Simulation summary

When the reaction SiCl4 → SiCl3* + Cl* on dried non-crystalline SiO2 featuring exposed, strained Si sites and free OH groups at an areal density of 1.4 nm⁻² (supercell area of 1.45 nm²) is calculated with rev-vdW-DF2//r2SCAN+rVV10 (remark: not checked against measurements; one patch of a glass that a learned potential made; the slab has a lower form), the reaction energy (from the separated reactants to the adsorbed products) is -2.94 eV.
When the gas-phase dissociative ionization e⁻ + MgBr(NH2) → MgBr⁺ + NH2 + 2 e⁻ is calculated with CCSD(T)//ωB97X-D3(BJ) (remark: not checked against measurements), the thermochemical threshold energy at 0 K is 11.18 eV.
When the aqueous equilibrium [Mn(H2O)6]²⁺ + H3SiO4⁻ ⇌ [Mn(H3SiO4)(H2O)5]⁺ + H2O (ligand, in any protonation state: silicate) is calculated with PBE0-D3(BJ)/SMD//B3LYP-D4 with 12 explicit outer waters (remark: the same calculation in ωB97M-V/SMD missed its lab check; the method's mean absolute error on like measurements is 2.2 log units), the log10 of the binding constant at 25 °C is 1.7.
When a La atom occupying a Ge lattice site in rhombohedral GeTe (at the chemical-potential limit giving the lowest formation energy, Δμ(La) = -4.73 eV, Δμ(Ge) = 0 eV (elemental references)) is calculated with r2SCAN+rVV10 with HSE06 band edges (remark: not checked against measurements), the formation energy with Fermi level at valence band top (charge +1) is 1.29 eV and the formation energy with Fermi level in mid gap is 1.65 eV.
When the decomposition of surface-bound SiHF3 to surface-bound SiF3 and hydrogen adatom on Ru(0001) is calculated with RPBE//rev-vdW-DF2 (remark: it probably has a faster way to split; no saddle was found on the path; the reactant is unbound in this method, so this means little; the top lies below the separated reactants or products), the energy of the proposed path's top above the adsorbed reactant is -0.12 eV.
When the reaction O-H* + HfCl4 → O-HfCl3* + HCl at a full inhibitor layer of aniline (bound by aniline + OH* → C6H6N* + H2O; 2.3 per nm²), less one molecule per cell, on hydroxylated m-ZrO2(-111) with 4.5 bridging OH/nm² (supercell area 1.33 nm², p_gas = 10 Pa) is calculated with transition-state theory on rev-vdW-DF2//r2SCAN+rVV10 (remark: not checked against measurements; from a constrained structure, not a true saddle; the separated products may be too high; the true top may be higher; with estimated vibrations), the log10 of the net rate per site in s⁻¹, ignoring competing reactions (150 °C) is 3.4, the log10 of the net rate per site in s⁻¹, ignoring competing reactions (250 °C) is 4.1 and the log10 of the net rate per site in s⁻¹, ignoring competing reactions (350 °C) is 4.1.
When dicarbonyl(methylcyclopentadienyl)(nitrosyl)molybdenum adsorbed on a full inhibitor layer of acetylacetone (enol) (bound by Hacac + NH2* → C5H7O2* + NH3; 3.4 per nm²), less one molecule per cell, on amorphous Si3N4 with 4.3 NH2 and 4.3 NH per nm² (1.16 nm² cell, gas at 10 Pa) is calculated with transition-state theory on r2SCAN+rVV10 (remark: not checked against measurements; one patch of a glass that a learned potential made; the slab has a lower form; with estimated vibrations), the log10 of the equilibrium fractional coverage by the intact molecule, ignoring reactions (250 °C) is -6.9.
We ran r²SCAN on a Zn atom (bonded to 4 O; 3.54 Å from the defect) at an O vacancy (charge +2; the missing O was bonded to 1 Ga and 3 Zn; nearest metals Zn at 2.1 Å, Zn at 2.1 Å, Ga at 2.1 Å, Zn at 2.3 Å and Ga at 3.1 Å) in amorphous InGaZnO4 (remark: not checked against measurements; a learned potential made the glass; without the cell's charged background, about 0.2 eV higher per unit of positive charge; with the core hole its sign may differ) and found that its initial-state Zn 1s binding-energy shift (relative to its element's mean in the defect-free film) is 0.02 eV and its initial-state Zn 1s binding-energy shift (relative to the same atom without the defect) is -0.08 eV.
When an In antisite on the As site in CuAu-type In0.5Ga0.5As (total spin moment of 1 μB in the +1 charge state and 0 μB in the 0 charge state) is calculated with DD-r2SCAN, the transition level above valence band (+1/0) is 0.22 eV and the transition level below conduction band (+1/0) is 0.43 eV.
When In_B at the (111) CTB in cubic BP (space group F-43m, #216) (rotation twin boundary, defect charge 0, with respect to the same defect in the bulk) is calculated with HSE06 on r2SCAN geometries (VASP) (remark: not checked against measurements), the site energy (1.0 Å from the fault's middle towards the anion face, in hexagonal stacking) is -0.179 eV and the site energy (1.6 Å from the fault's middle towards the cation face, in cubic stacking) is -0.142 eV.
When Mg substituting for Ru at the Σ3 (112)[1-10] symmetric tilt grain boundary in RuAl with the CsCl structure (one segregated atom for every 0.87 nm² of boundary) is calculated with PBEsol (remark: not checked against measurements), the segregation energy from a substitutional site in bulk RuAl (negative if bound) (most stable site) is -0.48 eV.
When polar orthorhombic (Pca21) Hf0.5Zr0.5O2 with La on 12.5% of the cation sites and compensating vacancies on 3.12% of the O sites (stress-free, one quasi-random Hf14Zr14La4O62 cell) is calculated with r2SCAN+rVV10, the volume per cation site is 34.87 Å³ and the mean polar displacement of the anions from their fluorite sites is 0.223 Å.
When gaseous AsH2I (name: iodoarsine) is calculated with ωB97M-V//ωB97X-D3(BJ) (remark: not checked against measurements; probably a little low, as the bonds to iodine come out too short), the vertical electron affinity is 0.20 eV and the anion vertical detachment energy is 2.32 eV.
When ZrO2 (Pca2₁) doped with Si at 6.25% of the cation sublattice ((111) thin film under -1% biaxial strain, one quasirandom Zr30Si2O64 supercell) is calculated with HSE06 on r2SCAN+rVV10 geometries (remark: not checked against measurements), the theoretical band gap (counting any defect levels) is 5.45 eV.
We ran PBEsol on pseudomorphic Al/Re(0001) (remark: the same calculation in r2SCAN+rVV10 missed its lab check on wetting) and found that its energy per atom to add monolayer 1 from the unstrained bulk metal (negative if it wets) is -0.94 eV, its energy per atom to add monolayer 2 from the unstrained bulk metal is -0.11 eV, its energy per atom to add monolayer 3 from the unstrained bulk metal is 0.07 eV, its change in surface energy from the first monolayer, against the bulk metal is -2.30 J/m², its binding energy per atom of the first monolayer against free atoms (positive if bound) is 4.75 eV and its energy per atom to bury the first monolayer under the substrate's top layer is 0.87 eV.
We ran r2SCAN+rVV10//rev-vdW-DF2 on solid Zr(C8H8F3)2Cl2 (C8H8F3 has SMILES FC(F)(F)CC[c-]1cccc1) (molecular crystal, space group C2/c, 2 formula units per primitive cell) (remark: the same calculation in rev-vdW-DF2 missed its lab check on differences between like compounds) and found that its static sublimation energy (no vibrations) is 169.1 kJ/mol and its sublimation enthalpy at 298 K (estimated as the static energy minus 2RT) is 164.1 kJ/mol.
When an F atom (bonded to Al of the surface; F-surface Al 1.67 Å; one of 2 alike) of reacted NF3 (split into N (on N) and 3 × F (on Al)) on bare AlN(10-10) surface (θ = 1.08 nm⁻²) is calculated with PBEsol ΔSCF on r2SCAN+rVV10 geometries (remark: its lab check passed, but had no case like this; other products may be lower), the core-level F 1s binding energy (from the vacuum level of the adsorbate-free surface, calibrated to one measured line) is 689.02 eV.
When the reaction O-H* + SnMe(NMe2)3 → O-SnMe(NMe2)2* + HNMe2 (first ligand exchange) on hydroxylated wurtzite ZnO(0001) with 5.6 bridging OH/nm² (surface supercell of 1.08 nm²) is calculated with r2SCAN+rVV10 (remark: the polar slab has an unscreened field), the Bader charge of the reacting H atom at the transition state is 0.56 e, the Bader charge of the reacting Sn atom at the transition state is 2.18 e and the Bader charge of the reacting N atom at the transition state is -1.20 e.
We ran RPBE on Pd on Co's site in fluorite-type CoSi2 (space group Fm-3m) (remark: not checked against measurements) and found that its isotropic principal value of the elastic dipole (positive if it expands the crystal) is 9.2 eV.
When the reaction CuI* + SiH3* → Cu* + SiH3I* on Cu(111) is calculated with harmonic transition-state theory on RPBE//rev-vdW-DF2, the log10 of the forward rate constant in s⁻¹ (200 °C, per site at unit coverages) is 0.2, the log10 of the forward rate constant in s⁻¹ (300 °C, per site at unit coverages) is 2.3, the log10 of the forward rate constant in s⁻¹ (400 °C, per site at unit coverages) is 3.7 and the log10 of the backward rate constant in s⁻¹ (300 °C, per site at unit coverages) is 11.6.
When the gas-phase insertion reaction of SiF2 with MoCl4 giving Mo(SiClF2)Cl3 is calculated with PW6B95-D3(BJ)//ωB97X-D3(BJ) (remark: the same calculation in ωB97M-V missed its lab check on transition metals' reaction enthalpies), the reaction enthalpy at 298 K is -147.5 kJ/mol.
We ran r²SCAN on an ordered alloy with Ge on 1 of 2 Si sites in Si (space group Fd-3m) (neutral SiGe cell of symmetry F-43m, in shear on (111) along [11-2], other stresses relaxed) and found that its true shear stress (at 1.4% shear strain) is 0.76 GPa, its true shear stress (at 3.5% shear strain) is 1.85 GPa, its true shear stress (at 7% shear strain) is 3.49 GPa, its true shear stress (at 10.5% shear strain) is 4.89 GPa, its true shear stress (at 14% shear strain) is 5.95 GPa and its true shear stress (at 17.5% shear strain) is 6.75 GPa.
When the reaction SiH2Cl2(g) → SiH2Cl* + Cl* (dissociative adsorption) at the two atoms of one dimer (bare Si and bare Si) on hydrogen-covered Si(001)-(2×1) surface, apart from the reaction site, with one carbon atom in the nearest equivalent top-layer site that has no bond to the reaction site (surface supercell of 2.36 nm²) is calculated with r2SCAN+rVV10, the zero-point correction to the activation barrier (from the adsorbed state) is -0.01 eV, the zero-point correction to the transition-state energy (relative to the separated reactants) is 0.00 eV, the zero-point correction to the adsorption energy before reaction is 0.01 eV and the zero-point correction to the reaction energy (from the separated reactants to the product) is 0.02 eV.
We ran LAK on r2SCAN geometries on an In atom (bonded to 6 O at 2.05 to 2.37 Å) in a-InZnO (In:Zn = 2:1) (defect-free quenched configuration #1) (remark: such values missed their lab check, which had only other elements; a learned potential made the glass; the sign means little, as η is near 1) and found that its quadrupole coupling C_Q of ¹¹⁵In is 224 MHz.